Calculated properties

With optB88-vdW, we obtain for Si7C (space group P-4m2, no. 115) a density of states N(E) averaged over approximately E_F ± 0.2 eV of 0.027 states/eV per atom.